We ran HISS on a dangling bond on a Ga atom bonded to three N, with O added, near the interface of Al2SiO5 on GaN(0001) (0.8 Å into the GaN from interface 1, the Ga face, (0001), of GaN against Al2SiO5) (remark: one site in one model; the site was built around H, so may be tight; a lower structure may be missing; the passivant also bonds to other atoms; not checked against measurements) and found that its binding energy Eb referenced to an isolated O atom, positive for a bound state, with the defect charge unchanged at +1 is 1.86 eV and its binding energy relative to an isolated O atom (positive if bound) with the Fermi level at the valence band maximum of GaN is 1.86 eV.
When an N vacancy with added O near the interface of Si3N4 on the polar faces of Al0.25Ga0.75N (3.9 Å into the Al0.25Ga0.75N from interface 1, the metal face, (0001), of Al0.25Ga0.75N against Si3N4) is calculated with r2SCAN meta-GGA (remark: one site in one model; not checked against measurements), the binding energy Eb referenced to an isolated O atom, positive for a bound state, with the defect charge unchanged at +1 is 8.14 eV, the binding energy relative to an isolated O atom (positive if bound) with the Fermi level at the valence band maximum of Al0.25Ga0.75N is 7.98 eV, the BE w.r.t. free O atom (positive = bound, midgap EF in Al0.25Ga0.75N) is 8.14 eV and the O binding energy Eb (free-atom reference, positive if bound, EF at the Al0.25Ga0.75N CBM) is 7.38 eV.
We ran HSE06 hybrid DFT on an As vacancy–O complex in the interface region of Al2O3 on the Ga-terminated (001) surface of GaAs (1.7 Å into the GaAs from interface 1, the upper cation-terminated (001) face of GaAs against Al2O3) (remark: one site in one model; the defect moves or rebonds away from this site; not checked against measurements) and found that its O binding energy Eb (free-atom reference, positive if bound, EF at the GaAs CBM) is 5.21 eV.
We ran HISS on an N vacancy with added O near the interface of Si3N4 on the polar faces of GaN (1.2 Å into the amorphous Si3N4 from interface 1, the Ga face, (0001), of GaN against Si3N4) (remark: one site in one model; not checked against measurements) and found that its binding energy Eb referenced to an isolated O atom, positive for a bound state, with the defect charge unchanged at +1 is 9.07 eV, its binding energy relative to an isolated O atom (positive if bound) with the Fermi level at the valence band maximum of GaN is 6.56 eV, its BE w.r.t. free O atom (positive = bound, midgap EF in GaN) is 9.07 eV and its O binding energy Eb (free-atom reference, positive if bound, EF at the GaN CBM) is 7.47 eV.
We ran r2SCAN meta-GGA on a near-interface V_As–O defect at Al2O3 on the cation-terminated In0.5Ga0.5As(001) surface (2.0 Å into the In0.5Ga0.5As from interface 1, the upper cation-terminated (001) face of In0.5Ga0.5As against Al2O3) (remark: one site in one model; includes a wider rearrangement of the stack; not checked against measurements) and found that its binding energy Eb referenced to an isolated O atom, positive for a bound state, with the defect charge unchanged at +1 is 6.07 eV, its binding energy Eb referenced to an isolated O atom, positive for a bound state, with the defect charge unchanged at 0 is 5.70 eV, its binding energy Eb referenced to an isolated O atom, positive for a bound state, with the defect charge unchanged at -1 is 5.67 eV, its binding energy relative to an isolated O atom (positive if bound) with the Fermi level at the valence band maximum of In0.5Ga0.5As is 6.07 eV, its BE w.r.t. free O atom (positive = bound, midgap EF in In0.5Ga0.5As) is 6.07 eV and its O binding energy Eb (free-atom reference, positive if bound, EF at the In0.5Ga0.5As CBM) is 6.07 eV.
We ran HISS on a Si dangling bond (backed by two Si and one Ge, a centre of the Pb family) with added O near the interface of SiO2 layer on Si0.75Ge0.25(001) strained to match silicon in-plane (0.9 Å into the Si0.75Ge0.25 from interface 1) (remark: one site in one model; the site was built around H, so may be tight; a lower structure may be missing; the passivant also bonds to other atoms; includes a wider rearrangement of the stack; its rebonding leaves an atom further out short of a bond; not checked against measurements) and found that its binding energy Eb referenced to an isolated O atom, positive for a bound state, with the defect charge unchanged at 0 is 7.55 eV, its binding energy Eb referenced to an isolated O atom, positive for a bound state, with the defect charge unchanged at -1 is 7.20 eV, its BE w.r.t. free O atom (positive = bound, midgap EF in Si0.75Ge0.25) is 7.55 eV and its O binding energy Eb (free-atom reference, positive if bound, EF at the Si0.75Ge0.25 CBM) is 7.27 eV.
We ran r2SCAN+rVV10 on an S vacancy with added O near the interface of amorphous Al2O3 on monolayer MoS2 (1.5 Å into the monolayer MoS2 from interface 1) (remark: one site in one model; not checked against measurements) and found that its binding energy Eb referenced to an isolated O atom, positive for a bound state, with the defect charge unchanged at 0 is 7.16 eV, its energy to remove the bound O as a free atom, with EF at the VBM of monolayer MoS2 is 7.16 eV and its O binding energy vs. the free atom, positive when bound, EF at the 1L-MoS2 mid-gap is 7.16 eV.